Relaxed structures from a DFT study of N on Si's site at the perfect screw dislocation in SiC (F-43m)

They can include metastable forms and reference structures, such as a clean host or a free molecule. Learned potentials proposed many of the starting structures, and made any amorphous part.

The defect in the dipole's cell (C288NSi287, net moment 1 μB), relaxed in r2SCAN:
576
Lattice="16.3671 -15.1168 1.5399 15.8743 15.1168 -1.5401 0 0 12.3218" pbc="T T T"
Si 23.156 7.875 -0.754
C 10.638 7.191 -0.571
C 21.362 7.278 -0.601
C 19.588 4.757 -0.453
Si 10.642 5.306 -0.521
Si 12.42 7.831 -0.465
Si 19.549 10.427 -0.464
C 14.237 4.708 -0.385
Si 16.012 5.357 -0.383
C 16 7.244 -0.414
Si 17.779 7.891 -0.446
C 12.415 9.716 -0.434
C 17.769 9.78 -0.401
Si 14.189 10.366 -0.364
Si 14.267 2.822 -0.276
C 14.168 12.252 -0.249
Si 15.93 12.91 -0.219
C 10.928 -0.39 0.048
Si 31.323 0.305 0.023
C 15.87 14.796 -0.024
C 21.607 -0.356 0.141
Si 25.946 0.269 0.093
Si 4.418 0.367 0.069
C 19.773 -2.828 0.32
Si 10.88 -2.278 0.295
C 4.37 2.246 0.298
Si 27.685 2.788 0.336
Si 21.554 -2.235 0.413
C 25.894 2.143 0.442
C 9.13 -2.988 0.522
Si 6.145 2.865 0.504
Si 9.097 -4.815 0.599
N 23.044 -0.031 0.617
C 6.141 4.75 0.583
C 23.399 -5.351 0.667
Si 24.066 5.344 0.681
C 24.065 7.233 0.732
C 7.285 -5.359 0.837
Si 7.937 5.335 0.815
C 7.942 7.223 0.771
Si 25.186 -4.746 0.905
Si 22.274 2.881 0.941
C 22.264 4.767 0.895
Si 9.736 7.824 0.927
C 25.175 -2.828 0.982
Si 20.463 7.908 0.976
C 20.459 9.799 1.029
Si 5.42 -2.136 1.143
C 8.272 -0.461 1.122
C 9.806 2.144 1.074
C 11.552 4.683 1.064
Si 13.332 5.327 1.13
Si 18.687 5.381 1.096
C 13.321 7.213 1.093
C 18.68 7.269 1.075
Si 15.099 7.861 1.128
Si 11.517 10.34 1.096
C 3.647 -2.798 1.2
Si 26.959 -2.25 1.23
C 20.503 2.227 1.188
Si 11.578 2.795 1.176
C 16.911 4.736 1.165
C 15.088 9.747 1.168
Si 16.862 10.397 1.167
C 15.169 2.194 1.301
Si 16.935 2.849 1.271
C 16.834 12.284 1.285
C 26.9 -0.371 1.544
C 18.771 -0.307 1.54
Si 9.95 0.266 1.462
Si 15.234 0.308 1.508
Si 20.498 0.345 1.486
C 5.315 -0.257 1.577
C 13.48 -0.349 1.555
Si 1.745 0.338 1.551
Si 28.67 0.283 1.581
Si 13.523 -2.235 1.747
C 15.4 -12.924 1.751
Si 17.169 -12.27 1.773
C 17.087 -2.838 1.771
Si 18.853 -2.191 1.791
C 28.602 2.167 1.82
Si 3.471 2.872 1.841
C 17.15 -10.383 1.878
Si 13.574 -9.793 1.917
Si 18.926 -9.74 1.941
Si 15.345 -7.259 1.919
C 15.336 -5.372 1.883
Si 17.111 -4.725 1.883
C 11.758 -2.886 1.851
C 11.792 -10.437 1.982
C 13.567 -7.905 1.954
C 18.922 -7.853 1.967
C 20.703 -5.331 2.019
Si 11.766 -4.771 1.956
Si 8.181 -2.248 2.009
Si 9.985 -7.284 2.118
Si 20.706 -7.219 2.065
C 9.986 -5.405 2.119
C 22.507 -2.83 2.066
Si 6.996 0.443 2.107
C 7.053 2.306 2.097
Si 24.982 2.808 2.094
Si 22.498 -4.722 2.156
C 24.977 4.696 2.157
Si 23.156 7.88 2.324
Si 6.377 -4.694 2.44
C 23.18 2.273 2.44
C 8.858 4.693 2.429
C 26.105 -5.413 2.466
C 6.385 -2.793 2.538
Si 23.066 0.439 2.494
Si 8.86 2.802 2.494
Si 21.365 5.389 2.474
C 10.637 7.2 2.512
C 21.364 7.274 2.478
Si 24.309 -2.278 2.568
C 19.585 4.754 2.624
Si 10.645 5.312 2.561
Si 12.42 7.834 2.617
Si 17.777 7.888 2.634
C 12.412 9.719 2.649
Si 19.546 10.421 2.616
C 27.878 -2.893 2.75
Si 19.598 2.87 2.73
C 14.232 4.703 2.696
Si 16.009 5.354 2.697
C 15.998 7.241 2.667
C 17.766 9.776 2.68
Si 14.187 10.368 2.719
Si 2.725 -2.175 2.807
C 12.484 2.16 2.781
C 17.832 2.221 2.83
Si 14.258 2.815 2.806
C 14.164 12.254 2.836
Si 29.64 -2.237 2.853
Si 15.928 12.911 2.865
C 21.438 -0.265 3.044
Si 12.539 0.279 3.045
Si 17.873 0.336 3.041
C 10.736 -0.375 3.134
C 29.602 -0.351 3.059
C 2.626 -0.293 3.058
C 16.129 -0.324 3.075
Si 31.348 0.307 3.093
Si 4.362 0.358 3.142
C 15.869 14.797 3.066
Si 26.077 0.266 3.169
C 18.071 -12.893 3.291
Si 14.5 -12.299 3.327
C 14.421 -2.867 3.303
Si 16.182 -2.21 3.273
C 14.477 -10.411 3.433
Si 16.253 -9.763 3.428
C 18.015 -5.343 3.45
Si 14.439 -4.752 3.414
C 19.771 -2.808 3.394
Si 10.836 -2.251 3.375
C 24.386 -0.471 3.41
C 4.369 2.248 3.379
Si 27.695 2.798 3.421
C 19.825 -10.362 3.488
C 16.244 -7.876 3.46
Si 12.669 -7.284 3.511
Si 18.023 -7.232 3.49
C 12.666 -5.4 3.482
Si 19.795 -4.702 3.513
Si 21.547 -2.159 3.461
C 25.92 2.147 3.522
Si 10.892 -9.805 3.567
Si 21.606 -9.733 3.628
C 10.888 -7.924 3.613
C 21.606 -7.853 3.638
C 9.047 -2.818 3.598
Si 6.135 2.92 3.595
Si 9.065 -4.742 3.676
C 6.137 4.779 3.671
Si 23.4 -7.259 3.799
C 23.406 -5.378 3.752
Si 24.059 5.343 3.762
C 24.062 7.231 3.808
C 7.279 -5.344 3.918
Si 7.941 5.34 3.899
C 7.943 7.224 3.856
Si 25.216 -4.827 3.986
Si 22.261 2.87 4.044
C 22.265 4.753 3.974
Si 9.737 7.822 4.024
C 25.246 -2.996 4.058
C 11.547 4.675 4.148
Si 20.459 7.905 4.054
C 20.452 9.791 4.11
Si 5.42 -2.158 4.223
C 9.788 2.116 4.178
C 16.91 4.734 4.245
Si 13.329 5.322 4.213
Si 18.685 5.379 4.176
C 13.319 7.211 4.175
C 18.678 7.266 4.154
Si 15.098 7.859 4.209
C 15.086 9.747 4.25
Si 11.515 10.336 4.187
Si 16.862 10.398 4.248
C 3.646 -2.809 4.28
Si 26.997 -2.285 4.305
C 20.49 2.242 4.272
Si 11.569 2.781 4.266
C 15.168 2.192 4.38
Si 16.933 2.847 4.353
C 16.833 12.286 4.367
Si 20.521 0.36 4.528
C 13.476 -0.354 4.605
C 27.035 -0.398 4.577
C 5.256 -0.291 4.636
C 18.766 -0.291 4.608
Si 1.748 0.339 4.645
Si 15.225 0.304 4.572
Si 28.734 0.276 4.649
Si 6.978 0.416 4.624
Si 9.906 0.241 4.722
C 15.409 -12.923 4.83
Si 13.516 -2.24 4.816
Si 17.174 -12.269 4.852
C 11.752 -2.894 4.909
C 17.084 -2.835 4.85
Si 18.849 -2.176 4.867
C 28.616 2.162 4.896
Si 3.472 2.873 4.925
C 17.153 -10.383 4.959
Si 13.576 -9.789 4.999
Si 18.928 -9.74 5.021
C 13.567 -7.902 5.037
C 18.922 -7.854 5.047
Si 15.345 -7.257 5.001
C 15.336 -5.37 4.965
Si 11.762 -4.777 5.025
Si 17.111 -4.722 4.964
C 11.796 -10.431 5.066
Si 20.704 -7.223 5.143
C 20.698 -5.337 5.094
C 22.483 -2.836 5.105
C 24.355 -0.467 5.123
Si 9.982 -7.287 5.18
C 9.982 -5.407 5.168
Si 22.487 -4.724 5.219
C 7.042 2.238 5.156
Si 24.956 2.802 5.171
C 24.968 4.698 5.236
Si 8.176 -2.3 5.266
Si 23.154 7.874 5.405
Si 6.367 -4.708 5.528
Si 24.288 -2.305 5.466
C 23.151 2.261 5.543
C 8.85 4.687 5.509
Si 21.361 5.397 5.548
C 26.105 -5.421 5.573
C 6.367 -2.82 5.639
C 8.267 -0.47 5.608
Si 8.84 2.795 5.574
Si 10.642 5.306 5.645
C 10.637 7.192 5.598
C 21.361 7.276 5.553
C 19.583 4.759 5.706
C 16.001 7.243 5.748
Si 12.419 7.832 5.701
Si 17.779 7.89 5.714
C 12.411 9.718 5.736
Si 19.549 10.427 5.695
C 27.872 -2.9 5.849
Si 19.595 2.875 5.811
C 14.238 4.707 5.778
Si 16.013 5.355 5.779
C 17.769 9.779 5.76
Si 14.185 10.367 5.803
Si 2.727 -2.17 5.889
Si 29.632 -2.239 5.944
C 12.505 2.164 5.864
C 17.83 2.223 5.914
Si 14.269 2.82 5.889
C 14.158 12.252 5.923
Si 15.922 12.909 5.949
C 2.652 -0.286 6.148
C 21.342 -0.313 6.09
Si 26.009 0.24 6.058
Si 12.626 0.279 6.127
Si 17.867 0.336 6.114
Si 23.048 0.443 6.071
C 10.93 -0.391 6.213
C 29.595 -0.354 6.16
C 16.115 -0.322 6.157
Si 31.338 0.306 6.187
Si 4.416 0.368 6.233
C 15.858 14.795 6.152
C 18.072 -12.892 6.374
Si 14.506 -12.297 6.407
C 14.411 -2.862 6.383
Si 16.177 -2.208 6.352
C 14.479 -10.411 6.512
Si 16.254 -9.763 6.508
C 16.244 -7.877 6.54
C 18.012 -5.347 6.529
Si 14.434 -4.749 6.494
C 19.761 -2.82 6.467
Si 10.881 -2.279 6.458
Si 21.531 -2.169 6.517
C 4.37 2.247 6.46
Si 27.68 2.781 6.488
C 19.826 -10.359 6.57
Si 10.885 -9.801 6.647
Si 12.665 -7.28 6.592
Si 18.022 -7.233 6.57
C 12.658 -5.393 6.563
Si 19.791 -4.706 6.59
C 25.894 2.12 6.574
Si 21.605 -9.724 6.719
C 10.88 -7.91 6.694
C 21.606 -7.844 6.722
C 9.13 -2.988 6.684
Si 6.145 2.866 6.666
C 6.142 4.752 6.744
C 23.398 -5.356 6.825
Si 9.096 -4.816 6.76
Si 24.064 5.354 6.844
Si 23.4 -7.245 6.878
C 7.94 7.226 6.932
C 24.066 7.24 6.892
C 7.285 -5.359 6.997
Si 7.937 5.338 6.977
Si 25.186 -4.751 7.056
C 25.171 -2.852 7.108
Si 22.261 2.934 7.115
C 22.259 4.795 7.054
Si 9.73 7.837 7.093
Si 20.463 7.914 7.133
C 9.808 2.144 7.237
C 11.553 4.684 7.228
C 18.682 7.27 7.236
C 20.46 9.803 7.187
Si 5.42 -2.136 7.305
C 8.273 -0.46 7.284
Si 11.579 2.796 7.34
C 16.914 4.735 7.329
Si 13.333 5.327 7.293
Si 18.689 5.382 7.259
C 13.321 7.213 7.256
Si 15.1 7.86 7.29
C 15.087 9.747 7.33
Si 11.504 10.352 7.262
Si 16.862 10.397 7.329
C 3.647 -2.798 7.361
Si 26.948 -2.248 7.377
C 20.499 2.249 7.351
Si 16.941 2.848 7.44
C 16.831 12.283 7.448
C 15.175 2.193 7.469
C 26.87 -0.373 7.631
Si 9.952 0.267 7.625
Si 20.482 0.355 7.599
C 5.315 -0.257 7.739
C 13.489 -0.349 7.725
C 18.752 -0.297 7.696
Si 1.737 0.337 7.72
Si 15.245 0.308 7.681
Si 28.642 0.278 7.715
C 15.407 -12.923 7.913
Si 17.172 -12.268 7.934
C 17.084 -2.837 7.928
Si 13.526 -2.235 7.911
Si 18.849 -2.182 7.943
C 17.152 -10.382 8.039
C 15.335 -5.372 8.043
Si 17.11 -4.723 8.042
C 11.761 -2.886 8.014
C 28.596 2.163 7.972
Si 3.469 2.872 8.003
C 11.789 -10.44 8.139
Si 13.572 -9.795 8.076
Si 18.928 -9.737 8.101
C 13.565 -7.906 8.114
C 18.923 -7.851 8.127
Si 15.344 -7.259 8.079
Si 11.767 -4.77 8.118
Si 20.705 -7.214 8.224
C 20.701 -5.327 8.174
C 22.491 -2.809 8.185
Si 8.183 -2.247 8.17
Si 24.978 2.811 8.247
Si 9.985 -7.282 8.279
C 9.988 -5.403 8.28
Si 22.489 -4.701 8.297
Si 6.997 0.443 8.268
C 7.053 2.307 8.258
C 24.982 4.706 8.311
Si 23.089 0.472 8.508
Si 23.159 7.889 8.485
C 26.091 -5.392 8.635
Si 6.378 -4.692 8.6
Si 24.284 -2.236 8.647
C 23.177 2.331 8.606
C 8.858 4.697 8.59
Si 21.362 5.418 8.63
C 21.363 7.294 8.637
C 6.386 -2.791 8.698
Si 8.86 2.804 8.655
Si 10.644 5.318 8.722
C 10.634 7.209 8.674
C 19.59 4.762 8.789
C 16 7.241 8.828
Si 12.418 7.839 8.777
Si 17.779 7.888 8.795
C 12.407 9.726 8.81
C 17.769 9.775 8.84
Si 19.548 10.421 8.776
C 27.845 -2.879 8.922
C 12.487 2.161 8.943
Si 19.615 2.875 8.896
C 14.234 4.703 8.858
Si 16.011 5.354 8.86
Si 14.184 10.37 8.879
Si 2.723 -2.176 8.969
Si 29.611 -2.235 9.021
C 17.851 2.226 9.003
Si 14.262 2.815 8.97
C 14.154 12.257 8.996
Si 15.921 12.911 9.025
C 21.451 -0.249 9.149
C 24.373 -0.508 9.198
C 29.535 -0.351 9.235
C 2.623 -0.294 9.222
Si 12.544 0.281 9.21
Si 17.925 0.342 9.225
C 15.852 14.796 9.226
C 10.739 -0.373 9.296
C 16.166 -0.318 9.259
Si 25.985 0.251 9.306
Si 31.308 0.305 9.264
Si 4.36 0.358 9.304
Si 16.197 -2.206 9.439
C 18.068 -12.893 9.454
Si 14.494 -12.301 9.484
C 14.431 -2.862 9.467
C 19.776 -2.802 9.544
Si 10.84 -2.249 9.538
C 4.368 2.248 9.541
C 14.475 -10.412 9.592
C 19.825 -10.361 9.649
Si 16.252 -9.763 9.588
C 16.244 -7.875 9.621
C 12.67 -5.397 9.644
C 18.016 -5.34 9.609
Si 14.444 -4.749 9.576
Si 21.55 -2.134 9.586
Si 27.685 2.792 9.573
Si 10.894 -9.802 9.725
Si 12.672 -7.282 9.672
Si 18.023 -7.23 9.65
Si 19.797 -4.695 9.668
C 25.913 2.147 9.672
Si 21.605 -9.73 9.789
C 10.892 -7.919 9.774
C 21.605 -7.85 9.797
Si 9.068 -4.737 9.837
C 9.049 -2.815 9.759
Si 6.134 2.921 9.756
C 6.137 4.781 9.831
C 23.397 -5.365 9.904
Si 24.07 5.358 9.92
Si 23.397 -7.249 9.955
C 7.941 7.231 10.014
C 24.069 7.244 9.969
C 7.282 -5.338 10.079
C 22.266 4.806 10.127
Si 7.94 5.344 10.058
Si 25.192 -4.785 10.152
C 25.195 -2.93 10.223
Si 22.28 2.933 10.164
Si 9.733 7.835 10.182
Si 20.46 7.909 10.219
C 9.787 2.117 10.338
C 11.547 4.675 10.306
Si 18.688 5.382 10.339
C 13.32 7.212 10.333
C 18.68 7.268 10.317
C 20.453 9.794 10.273
Si 11.511 10.345 10.346
C 3.647 -2.809 10.439
Si 5.422 -2.157 10.382
C 20.536 2.26 10.442
Si 11.568 2.782 10.425
C 16.913 4.736 10.407
Si 13.329 5.323 10.372
Si 15.099 7.86 10.368
C 15.088 9.748 10.407
Si 16.864 10.398 10.407
Si 26.945 -2.265 10.484
C 15.173 2.194 10.543
Si 16.94 2.85 10.516
C 16.836 12.286 10.523
Si 15.239 0.308 10.74
Si 20.697 0.391 10.714
C 13.485 -0.351 10.769
C 26.88 -0.384 10.809
C 5.257 -0.291 10.795
C 18.892 -0.281 10.824
Si 1.738 0.337 10.805
Si 28.642 0.272 10.837
Si 6.978 0.416 10.784
Si 9.905 0.242 10.881
C 15.395 -12.926 10.992
Si 17.166 -12.272 11.014
C 17.107 -2.825 11.015
Si 13.523 -2.236 10.978
Si 18.885 -2.174 11.034
C 17.149 -10.385 11.119
C 15.342 -5.366 11.126
Si 17.12 -4.717 11.125
C 11.757 -2.89 11.07
C 28.594 2.161 11.06
Si 3.469 2.872 11.086
C 11.798 -10.432 11.223
Si 13.576 -9.79 11.158
Si 18.926 -9.741 11.181
C 13.57 -7.901 11.197
C 18.92 -7.855 11.207
Si 15.348 -7.255 11.161
Si 11.767 -4.772 11.186
Si 9.988 -7.28 11.34
Si 20.703 -7.223 11.303
C 9.987 -5.401 11.329
C 20.695 -5.337 11.254
C 22.456 -2.834 11.261
C 7.042 2.238 11.316
Si 24.998 2.81 11.314
Si 22.482 -4.722 11.373
Si 8.176 -2.299 11.427
C 24.988 4.715 11.394
Si 24.211 -2.25 11.625
C 26.096 -5.398 11.731
Si 6.368 -4.706 11.69
C 23.201 2.49 11.667
Si 8.839 2.796 11.733
C 8.849 4.689 11.668
Si 21.366 5.398 11.714
C 6.367 -2.819 11.801
C 8.265 -0.469 11.768
C 27.861 -2.889 12.009
Si 2.729 -2.17 12.047
C 12.503 2.164 12.022
Si 19.61 2.872 11.971
Si 29.624 -2.238 12.104
C 17.841 2.224 12.074
C 24.148 -0.488 12.29
C 29.566 -0.353 12.323
C 2.654 -0.287 12.303
C 16.139 -0.318 12.318
Si 12.623 0.28 12.284
Si 17.904 0.339 12.28
C 18.066 -12.893 12.534
C 14.42 -2.858 12.544
Si 16.188 -2.204 12.513
Si 14.492 -12.303 12.568
C 14.475 -10.414 12.674
C 19.824 -10.36 12.731
Si 16.251 -9.766 12.669
C 16.244 -7.878 12.702
Si 18.022 -7.235 12.731
C 12.663 -5.389 12.724
C 18.014 -5.348 12.692
Si 14.439 -4.745 12.655
Si 10.898 -9.791 12.805
Si 12.67 -7.275 12.753
Si 19.794 -4.715 12.754
Si 21.605 -9.724 12.879
C 10.887 -7.902 12.854
C 21.606 -7.843 12.883
Si 23.401 -7.243 13.039
